## Sr3CaGe2 (Ibam), (010) surface, ending in Sr over Ge, from the bulk band edges
r²SCAN results
ionization potential: 2.3 eV

## LiTbSe2 (R-3m), Tb on Li's site
r2SCAN with HSE06 band edges results
remark: further charges may be stable; 4f levels left out
transition level above valence band (+2/+1): 2.24 eV
transition level below conduction band (+2/+1): 0.06 eV
transition level above valence band (+1/0): 2.29 eV
transition level below conduction band (+1/0): 0.02 eV

## 3C-SiC, S_i diffusion, net charge 0
HSE06 results
remark: r2SCAN's barrier changed by +0.32 eV from the smaller supercell to the larger, so it may not be converged in the cell's size; this method missed its lab check
migration barrier (in all three dimensions): 1.38 eV

## ordered Ta0.75Nb0.25S2 (#166)
r2SCAN+rVV10 results
exfoliation energy: 21.8 meV/Å²
exfoliation energy: 71 meV/atom
exfoliation energy from a better stacking: 23.5 meV/Å²
layer states at Fermi level: 0.52 per eV per atom
layer work function: 5.23 eV